Calculated properties

At the HSE06 on r2SCAN geometries level, an O atom (bonded to 2 In and 1 Ga; 3.63 Å from the defect) at interstitial H (charge -1; as a hydroxyl; nearest metals Ga at 2.3 Å, Zn at 2.5 Å, Ga at 2.5 Å, Ga at 2.8 Å and Zn at 3.0 Å) in amorphous multicomponent oxide with In, Ga and Zn cations in a mole ratio of 1:1:2 (remark: such values missed their lab check; a learned potential made the glass; metals trap two of the electrons, and in HSE06 such forms are almost never as stable as charge +1; includes a lasting rearrangement of the glass) shows a C_Q (e²qQ/h) of ¹⁷O of 5.87 MHz. At the LAK on r2SCAN geometries level, an O atom (bonded to 2 In and 2 Zn; 3.64 Å from the defect) at interstitial H (charge -1; as a hydroxyl; nearest metals In at 2.4 Å, In at 2.5 Å, Zn at 2.6 Å, Zn at 2.8 Å and In at 3.0 Å) in amorphous In-Zn-O with In:Zn = 1:3 (remark: such values missed their lab check; a learned potential made the glass; it may ionize in a larger cell; metals trap two of the electrons, and in HSE06 such forms are almost never as stable as charge +1) shows a C_Q (e²qQ/h) of ¹⁷O of 3.29 MHz. At the HSE06 on r2SCAN geometries level, an O atom (of a hydroxyl; neighbours In at 2.24 Å (which has 3 O), In at 2.29 Å (5 O), In at 2.33 Å (7 O); H at 0.994 Å; 0.99 Å from the defect) at interstitial H (charge -1; as a hydroxyl; nearest metals In at 2.6 Å, In at 2.6 Å, In at 2.6 Å, Ga at 2.8 Å and In at 2.9 Å) in amorphous In-Ga-O with In:Ga = 2:1 (remark: such values missed their lab check; a learned potential made the glass; it may ionize in a larger cell; metals trap two of the electrons, and in HSE06 such forms are almost never as stable as charge +1) shows a C_Q (e²qQ/h) of ¹⁷O of -4.54 MHz and an EFG asymmetry parameter η of 0.11. At the HSE06 on r2SCAN geometries level, an O atom (bonded to 2 Ga and 1 Zn; 3.19 Å from the defect) at an O vacancy holding one H (charge -1; as H on metal; the missing O was bonded to 3 Ga and 1 Zn; nearest metals Ga at 1.5 Å, Ga at 1.8 Å, Zn at 2.2 Å, Ga at 2.4 Å and Zn at 3.4 Å) in amorphous multicomponent oxide with In, Ga and Zn cations in a mole ratio of 1:4:1 (remark: such values missed their lab check; a learned potential made the glass; it may ionize in a larger cell; metals trap two of the electrons, and in HSE06 such forms are almost never as stable as charge +1) shows a C_Q (e²qQ/h) of ¹⁷O of 4.24 MHz. According to LAK on r2SCAN geometries, an O atom (bonded to 2 In and 1 Ga; 3.93 Å from the defect) at interstitial H (charge -1; as H on metal; nearest metals Ga at 1.6 Å, In at 2.8 Å, In at 3.1 Å, In at 3.3 Å and Ga at 3.3 Å) in amorphous multicomponent oxide with In, Ga and Zn cations in a mole ratio of 4:1:1 (remark: such values missed their lab check; a learned potential made the glass; usually not the lowest form at this charge) has a C_Q (e²qQ/h) of ¹⁷O of 3.63 MHz. At the HSE06 on r2SCAN geometries level, an O atom (bonded to 1 In, 1 Ga and 1 Zn; 3.16 Å from the defect) at an O vacancy holding one H (charge -1; as H on metal; the missing O was bonded to 2 In and 2 Zn; nearest metals In at 2.0 Å, Zn at 2.0 Å, In at 2.1 Å, Zn at 2.3 Å and Ga at 3.4 Å) in amorphous multicomponent oxide with In, Ga and Zn cations in a mole ratio of 2:1:2 (remark: such values missed their lab check; a learned potential made the glass; it may ionize in a larger cell; metals trap two of the electrons, and in HSE06 such forms are almost never as stable as charge +1) shows a C_Q (e²qQ/h) of ¹⁷O of 5.05 MHz. At the HSE06 on r2SCAN geometries level, an O atom (bonded to 1 In and 3 Zn; 3.06 Å from the defect) at interstitial H (charge -1; as a hydroxyl; nearest metals Zn at 2.2 Å, In at 2.4 Å, In at 2.6 Å, Zn at 2.7 Å and Zn at 2.8 Å) in amorphous In-Ga-Zn oxide (In:Ga:Zn = 2:1:3) (remark: such values missed their lab check; a learned potential made the glass; it may ionize in a larger cell; metals trap two of the electrons, and in HSE06 such forms are almost never as stable as charge +1) shows a C_Q (e²qQ/h) of ¹⁷O of -3.44 MHz. According to r2SCAN with semicore states, an O atom (bonded to 4 Ga at 1.93 to 2.10 Å) in amorphous Ga2O3 (a-Ga2O3) (pristine structure from quench run 7) (remark: such values missed their lab check; a learned potential made the glass) has a C_Q (e²qQ/h) of ¹⁷O of -1.81 MHz.